| Compound | Theory | Calculated maximum bandgap in the neighbourhood of the Fermi energy [eV] | Calculated energy of the lowest unoccupied state relative to the highest occupied state [eV] |
|---|---|---|---|
| stannite copper zinc tin sulfide | HSEsol | 1.090 | 1.090 |